Calculations on the reaction N-H* + Hf(NEtMe)4 → N-Hf(NEtMe)3* + HNEtMe (Hf(NEtMe)4 = tetrakis(ethylmethylamido)hafnium) on α-cristobalite SiO2(101) with a surface NH2 density of 4.9 nm⁻² (1.63 nm² cell, gas at 10 Pa) with transition-state theory on optB88-vdW//r2SCAN+rVV10 (remark: r2SCAN+rVV10 missed its lab check on sticking probabilities; the slab has a lower form; the surface is metastable, as it has a lower form) yield a Arrhenius activation energy of the reaction from the adsorbed state (250 °C) of 0.35 eV, a log10 of the rate constant of the reaction from the adsorbed state in s⁻¹ (250 °C) of 8.8, a log10 of the reverse rate constant in s⁻¹ (250 °C) of 7.4 and a log10 of the reaction probability per collision (250 °C) of -2.8.

Calculations on the reaction Ru(EtCp)2 → C14H17Ru* + H* (by C-H scission; Ru(EtCp)2 = bis(ethylcyclopentadienyl)ruthenium) at a full inhibitor layer of thiophene (bound by thiophene → C4H3S* + ½ H2; 4.7 per nm²) on bare (111) face of copper (1.48 nm² cell, gas at 10 Pa) with transition-state theory on r2SCAN+rVV10 (remark: not checked against measurements; a higher saddle may lie on the way; an unconfirmed saddle; the inhibitors move aside, over an unknown barrier; with estimated vibrations) yield a Arrhenius activation energy of the reaction from the adsorbed state (250 °C) of 2.71 eV, a log10 of the prefactor of the reaction from the adsorbed state in s⁻¹ (250 °C) of 13.9, a log10 of the rate constant of the reaction from the adsorbed state in s⁻¹ (250 °C) of -12.3, a log10 of the reverse rate constant in s⁻¹ (250 °C) of 5.2 and a log10 of the reaction probability per collision (250 °C) of -23.5.

Calculations on the reaction Ru(acac)2(CO)2 → Ru(acac)2(CO)* + CO* (Ru(acac)2(CO)2 = bis(acetylacetonato)dicarbonylruthenium) at a full inhibitor layer of acetylacetone (enol) (bound by Hacac → C5H7O2* + ½ H2; 2.5 per nm²) on bare (0001) face of ruthenium (1.57 nm² cell, gas at 10 Pa) with transition-state theory on optB88-vdW//r2SCAN+rVV10 (remark: not checked against measurements; a higher saddle may lie on the way; from a constrained structure, not a true saddle; with estimated vibrations) yield a Arrhenius activation energy of the reaction from the adsorbed state (250 °C) of 1.34 eV, a log10 of the rate constant of the reaction from the adsorbed state in s⁻¹ (250 °C) of 0.2 and a log10 of the forward rate per site in s⁻¹, ignoring the reverse reaction (250 °C) of -6.2.

With transition-state theory on ωB97M-V//r2SCAN+rVV10, we obtain for the reaction F* + HfCl4 → Cl* + HfFCl3 at a full inhibitor layer of aniline (bound by aniline → aniline*; 0.9 per nm²) on amorphous Al2O3 with 7.2 × 10¹⁴ F atoms/cm² (1.11 nm² cell, gas at 10 Pa) (remark: not checked against measurements; one patch of a glass that a learned potential made; the slab has a lower form; with estimated vibrations) a Arrhenius activation energy of the reaction from the adsorbed state (250 °C) of 0.28 eV, a log10 of the rate constant of the reaction from the adsorbed state in s⁻¹ (250 °C) of 10.4 and a log10 of the reaction probability per collision (250 °C) of -0.1.

With transition-state theory on optB88-vdW//r2SCAN+rVV10, we obtain for the reaction HfCp(NMe2)3 → C11H22HfN3* + H* (by C-H scission; HfCp(NMe2)3 = (cyclopentadienyl)tris(dimethylamido)hafnium) at a full inhibitor layer of 1-octanethiol (bound by OctSH → C8H17S* + ½ H2; 6.1 per nm²), less one molecule per cell, on bare (110) face of tungsten (1.48 nm² cell, gas at 10 Pa) (remark: not checked against measurements; from a constrained structure, not a true saddle; with estimated vibrations) a Arrhenius activation energy of the reaction from the adsorbed state (250 °C) of 4.96 eV, a log10 of the rate constant of the reaction from the adsorbed state in s⁻¹ (250 °C) of -39.6 and a log10 of the reaction probability per collision (250 °C) of -52.0.

With transition-state theory on rev-vdW-DF2//r2SCAN+rVV10, we obtain for the reaction [C2H6N]* + Ru(tmm)(CO)3 → [C2H6N]Ru(tmm)(CO)2* + CO (Ru(tmm)(CO)3 = tricarbonyl(trimethylenemethane)ruthenium) at a full inhibitor layer of bis(dimethylamino)dimethylsilane (bound by SiMe2(NMe2)2 → SiC4H12N* + C2H6N*; 1.3 per nm²) on bare (001) face of TiSi2 in the C54 structure (Strukturbericht notation) (1.57 nm² cell, gas at 10 Pa) (remark: not checked against measurements; a higher saddle may lie on the way; from a constrained structure, not a true saddle; the constraint may raise the top; the slab has a lower form; the true top may be higher; with estimated vibrations) a Arrhenius activation energy of the reaction from the adsorbed state (250 °C) of 3.97 eV and a log10 of the rate constant of the reaction from the adsorbed state in s⁻¹ (250 °C) of -25.1.

With transition-state theory on optB88-vdW//r2SCAN+rVV10, we obtain for the reaction O-H* + Hf(NMe2)4 → O-Hf(NMe2)3* + HNMe2 (Hf(NMe2)4 = tetrakis(dimethylamido)hafnium) at a full inhibitor layer of acetylacetone (enol) (bound by Hacac + OH* → C5H7O2* + H2O; 2.5 per nm²), less one molecule per cell, on disordered RuO2 layer on Ru(0001), with 3.8 OH per nm² (a model of ruthenium's native oxide) (1.57 nm² cell, gas at 10 Pa) (remark: not checked against measurements; an unconfirmed saddle; its electronic state is in doubt; one patch of a glass that a learned potential made; other bonds change too; with estimated vibrations) a Arrhenius activation energy of the reaction from the adsorbed state (250 °C) of 0.19 eV, a log10 of the rate constant of the reaction from the adsorbed state in s⁻¹ (250 °C) of 8.2, a log10 of the reverse rate constant in s⁻¹ (250 °C) of 1.1 and a log10 of the reaction probability per collision (250 °C) of 0.0.

With transition-state theory on ωB97M-V//r2SCAN+rVV10, we obtain for the reaction [C8H17O3P]H* + MoO2Cl2 → [C8H17O3P]MoO2Cl* + HCl at a full inhibitor layer of octylphosphonic acid (bound by OctPO3H2 + NH2* → PC8H18O3* + NH3; 4.3 per nm²), less one molecule per cell, on non-crystalline Si3N4 with 4.3 surface NH2 and 4.3 surface NH per square nanometer (1.16 nm² cell, gas at 10 Pa) (remark: not checked against measurements; an unconfirmed saddle; its edge-sharing tetrahedra may be unusually reactive; one patch of a glass that a learned potential made; the reference layer relaxed to a lower form; the slab has a lower form; with estimated vibrations) a Arrhenius activation energy of the reaction from the adsorbed state (400 °C) of 0.41 eV, a log10 of the rate constant of the reaction from the adsorbed state in s⁻¹ (400 °C) of 8.6 and a log10 of the reaction probability per collision (400 °C) of -4.5.

Calculations on the reaction O-H* + MoOCl4 → O-MoOCl3* + HCl on aminated monoclinic HfO2(001), with 3.8 bridging NH2 and 3.8 bridging OH per nm² (1.06 nm² cell, gas at 10 Pa) with transition-state theory on r2SCAN+rVV10 (remark: this method missed its lab check on sticking probabilities; a higher saddle may lie on the way; an unconfirmed saddle; from a constrained structure, not a true saddle; the slab has a lower form; with estimated vibrations) yield a Arrhenius activation energy of the reaction from the adsorbed state (250 °C) of 0.20 eV, a log10 of the prefactor of the reaction from the adsorbed state in s⁻¹ (250 °C) of 12.9, a log10 of the rate constant of the reaction from the adsorbed state in s⁻¹ (250 °C) of 10.9 and a log10 of the reaction probability per collision (250 °C) of 0.0.

With transition-state theory on rev-vdW-DF2//r2SCAN+rVV10, we obtain for the reaction O-H* + HfCl4 → O-HfCl3* + HCl at a full inhibitor layer of 3-hexyne (bound by hexyne + H* → C6H11*; 2.8 per nm²), less one molecule per cell, on w-CoO(0001) with a bridging OH density of 5.7 × 10¹⁴ cm⁻² (Co native oxide model) (1.40 nm² cell, gas at 10 Pa) (remark: not checked against measurements; from a constrained structure, not a true saddle; the products lie above the transition state; this method nearly closes the oxide's gap; with estimated vibrations) a Arrhenius activation energy of the reaction from the adsorbed state (250 °C) of 0.96 eV, a log10 of the rate constant of the reaction from the adsorbed state in s⁻¹ (250 °C) of 3.8 and a log10 of the reaction probability per collision (250 °C) of 0.0.

Calculations on the reaction MoO2Cl2 → MoOCl2* + O* at a full inhibitor layer of aniline (bound by aniline → C6H6N* + ½ H2; 4.3 per nm²) on bare NiAl(110) (0.92 nm² cell, gas at 10 Pa) with transition-state theory on rev-vdW-DF2//r2SCAN+rVV10 (remark: not checked against measurements; from a constrained structure, not a true saddle; the inhibitors move aside, over an unknown barrier; the top may be a constrained point on the way into the layer; with estimated vibrations) yield a Arrhenius activation energy of the reaction from the adsorbed state (400 °C) of 1.42 eV, a log10 of the rate constant of the reaction from the adsorbed state in s⁻¹ (400 °C) of 1.5, a log10 of the reverse rate constant in s⁻¹ (400 °C) of -1.6 and a log10 of the reaction probability per collision (400 °C) of -13.4.

Calculations on the reaction Ru(PhEt)(Et-chd) → Ru(Et-chd)* + PhEt* (Ru(PhEt)(Et-chd) = (1-ethyl-1,4-cyclohexadiene)(ethylbenzene)ruthenium) on bare Co(0001) (1.47 nm² cell, gas at 10 Pa) with transition-state theory on optB88-vdW//r2SCAN+rVV10 (remark: r2SCAN+rVV10 missed its lab check on sticking probabilities; from a constrained structure, not a true saddle; the adsorbed molecule has a nearly broken bond; with estimated vibrations) yield a Arrhenius activation energy of the reaction from the adsorbed state (250 °C) of 0.23 eV and a log10 of the rate constant of the reaction from the adsorbed state in s⁻¹ (250 °C) of 12.5.

Calculations on the reaction Ru(tmm)(CO)3 → Ru(tmm)(CO)2* + CO* (Ru(tmm)(CO)3 = tricarbonyl(trimethylenemethane)ruthenium) at a full inhibitor layer of (dimethylamino)trimethylsilane (bound by SiMe3(NMe2) → SiC5H14N* + H*; 2.7 per nm²), less one molecule per cell, on bare Si-Co-Si-terminated CoSi2(111) surface (1.10 nm² cell, gas at 10 Pa) with transition-state theory on r2SCAN+rVV10 (remark: not checked against measurements; from a constrained structure, not a true saddle; the top may be a constrained point on the way into the layer; with estimated vibrations) yield a Arrhenius activation energy of the reaction from the adsorbed state (250 °C) of 1.07 eV, a log10 of the prefactor of the reaction from the adsorbed state in s⁻¹ (250 °C) of 12.1, a log10 of the rate constant of the reaction from the adsorbed state in s⁻¹ (250 °C) of 1.8, a log10 of the reverse rate constant in s⁻¹ (250 °C) of -8.4 and a log10 of the reaction probability per collision (250 °C) of -10.1.

Calculations on the reaction SiMe3(NMe2) → C5H14NSi* + H* (by C-H scission, on the surface's metal atoms; SiMe3(NMe2) = (dimethylamino)trimethylsilane) on bare β-Mo2N(001) (1.44 nm² cell, gas at 10 Pa) with transition-state theory on optB88-vdW//r2SCAN+rVV10 (remark: r2SCAN+rVV10 missed its lab check on sticking probabilities; its electronic state is in doubt; r2SCAN+rVV10's magnetism here may be an artefact; the slab has a lower form) yield a Arrhenius activation energy of the reaction from the adsorbed state (250 °C) of 0.48 eV, a log10 of the rate constant of the reaction from the adsorbed state in s⁻¹ (250 °C) of 7.7, a log10 of the reverse rate constant in s⁻¹ (250 °C) of 3.3 and a log10 of the reaction probability per collision (250 °C) of 0.0.

With transition-state theory on rev-vdW-DF2//r2SCAN+rVV10, we obtain for the reaction Hf(NMe2)4 → Hf(NMe2)3* + NMe2* (Hf(NMe2)4 = tetrakis(dimethylamido)hafnium) on bare TiC(100) slab (1.21 nm² cell, gas at 10 Pa) (remark: this method missed its lab check on sticking probabilities; crowded by its periodic images) a Arrhenius activation energy of the reaction from the adsorbed state (250 °C) of 1.02 eV, a log10 of the rate constant of the reaction from the adsorbed state in s⁻¹ (250 °C) of 3.8, a log10 of the reverse rate constant in s⁻¹ (250 °C) of 6.5 and a log10 of the forward rate per site in s⁻¹, ignoring the reverse reaction (250 °C) of 3.6.

Calculations on the reaction Mo(CO)6 → Mo(CO)5* + CO* at a full inhibitor layer of hexafluoroacetylacetone (enol) (bound by Hhfac → C5HO2F6* + ½ H2; 2.8 per nm²), less one molecule per cell, on bare TiN(100) slab (1.78 nm² cell, gas at 10 Pa) with transition-state theory on optB88-vdW//r2SCAN+rVV10 (remark: not checked against measurements; its electronic state is in doubt; with estimated vibrations) yield a Arrhenius activation energy of the reaction from the adsorbed state (250 °C) of 1.55 eV, a log10 of the rate constant of the reaction from the adsorbed state in s⁻¹ (250 °C) of -1.8, a log10 of the reverse rate constant in s⁻¹ (250 °C) of 6.3 and a log10 of the forward rate per site in s⁻¹, ignoring the reverse reaction (250 °C) of -10.4.

With transition-state theory on ωB97M-V//r2SCAN+rVV10, we obtain for the reaction MoO2(acac)* + H2 → MoHO2* + Hacac on hydroxylated monoclinic ZrO2(-111), with 4.5 bridging OH per nm², carrying the product of O-H* + MoO2(acac)2 → O-MoO2(acac)* + Hacac (1.33 nm² cell, gas at 10 Pa) (remark: not checked against measurements) a Arrhenius activation energy of the reaction from the adsorbed state (250 °C) of 1.67 eV, a log10 of the rate constant of the reaction from the adsorbed state in s⁻¹ (250 °C) of -4.6, a log10 of the reverse rate constant in s⁻¹ (250 °C) of 4.7, a Arrhenius activation energy of desorption of the gaseous product (250 °C) of 0.68 eV, a log10 of the rate constant of desorption of the gaseous product in s⁻¹ (250 °C) of 11.2 and a log10 of the reaction probability per collision (250 °C) of -17.4.

Calculations on the reaction Cl* + Si3H8 → H* + SiH(SiH3)2Cl on Si0.5Ge0.5(100)-(2×1), with one Cl on each dimer atom (1.22 nm² cell, gas at 10 Pa) with transition-state theory on rev-vdW-DF2//r2SCAN+rVV10 (remark: this method missed its lab check on sticking probabilities; one random arrangement of the alloy) yield a Arrhenius activation energy of the reaction from the adsorbed state (250 °C) of 1.33 eV, a log10 of the rate constant of the reaction from the adsorbed state in s⁻¹ (250 °C) of -2.0, a log10 of the reverse rate constant in s⁻¹ (250 °C) of -3.4 and a log10 of the reaction probability per collision (250 °C) of -16.1.

With transition-state theory on rev-vdW-DF2//r2SCAN+rVV10, we obtain for the reaction Ru(PhEt)(Et-chd) → RuC8H12* + C8H10* (and then C8H10 leaves to the gas; Ru(PhEt)(Et-chd) = (1-ethyl-1,4-cyclohexadiene)(ethylbenzene)ruthenium) on a-Ta2O5 slab with 4.7 surface OH per nm² (1.27 nm² cell, gas at 10 Pa) (remark: this method missed its lab check on sticking probabilities; a lower path may exist; crowded by its periodic images; one patch of a glass that a learned potential made; the saddle may be that of another motion; the slab has a lower form) a Arrhenius activation energy of the reaction from the adsorbed state (250 °C) of 1.69 eV, a log10 of the rate constant of the reaction from the adsorbed state in s⁻¹ (250 °C) of -2.7, a log10 of the reverse rate constant in s⁻¹ (250 °C) of 8.1 and a log10 of the reaction probability per collision (250 °C) of -10.4.

With transition-state theory on optB88-vdW//r2SCAN+rVV10, we obtain for the reaction HfCl4 → HfCl3* + Cl* at a full inhibitor layer of 3-hexyne (bound by hexyne → C6H9* + ½ H2; 3.2 per nm²) on clean distorted cubic-phase TaN(100) (1.54 nm² cell, gas at 10 Pa) (remark: not checked against measurements; from a constrained structure, not a true saddle; its electronic state is in doubt; the ideal slab's distortion is peculiar to this cell; the inhibitors move aside, over an unknown barrier; with estimated vibrations) a Arrhenius activation energy of the reaction from the adsorbed state (250 °C) of 1.69 eV, a log10 of the rate constant of the reaction from the adsorbed state in s⁻¹ (250 °C) of -4.6, a log10 of the reverse rate constant in s⁻¹ (250 °C) of 7.2 and a log10 of the forward rate per site in s⁻¹, ignoring the reverse reaction (250 °C) of -12.3.

With transition-state theory on rev-vdW-DF2//r2SCAN+rVV10, we obtain for the reaction MoO2Cl2 → MoOCl2* + O* at a full inhibitor layer of aniline (bound by aniline → C6H6N* + H*; 2.7 per nm²), less one molecule per cell, on clean NiSi(010) (Pnma setting, b the shortest axis) (1.13 nm² cell, gas at 10 Pa) (remark: not checked against measurements; the slab has a lower form; with estimated vibrations) a Arrhenius activation energy of the reaction from the adsorbed state (400 °C) of 0.66 eV, a log10 of the rate constant of the reaction from the adsorbed state in s⁻¹ (400 °C) of 8.3, a log10 of the reverse rate constant in s⁻¹ (400 °C) of 11.9 and a log10 of the forward rate per site in s⁻¹, ignoring the reverse reaction (400 °C) of 4.2.

Calculations on the reaction Mo(CO)2(NO)* + H2 → Mo(CO)(NO)(H2)* + CO on amorphous WO3 with 4.1 OH per nm² (a model of tungsten's native oxide), carrying the product of O-H* + Mo(MeCp)(CO)2(NO) → O-Mo(CO)2(NO)* + MeCpH (1.46 nm² cell, gas at 10 Pa) with transition-state theory on r2SCAN+rVV10 (remark: not checked against measurements; an approximate top, which may be no true saddle; includes a rearrangement of the surface; one patch of a glass that a learned potential made; the precursor's own reaction is doubtful) yield a Arrhenius activation energy of the reaction from the adsorbed state (250 °C) of 1.50 eV, a log10 of the prefactor of the reaction from the adsorbed state in s⁻¹ (250 °C) of 14.4 and a log10 of the rate constant of the reaction from the adsorbed state in s⁻¹ (250 °C) of 0.0.

Calculations on the reaction Hf(OiPr)4 → C12H27HfO4* + H* (by C-H scission; Hf(OiPr)4 = tetraisopropoxohafnium) on bare Pt(111) (1.67 nm² cell, gas at 10 Pa) with transition-state theory on r2SCAN+rVV10 (remark: this method missed its lab check on sticking probabilities; its electronic state is in doubt) yield a Arrhenius activation energy of the reaction from the adsorbed state (250 °C) of 0.32 eV, a log10 of the prefactor of the reaction from the adsorbed state in s⁻¹ (250 °C) of 14.0, a log10 of the rate constant of the reaction from the adsorbed state in s⁻¹ (250 °C) of 10.9, a log10 of the reverse rate constant in s⁻¹ (250 °C) of 6.2 and a log10 of the reaction probability per collision (250 °C) of 0.0.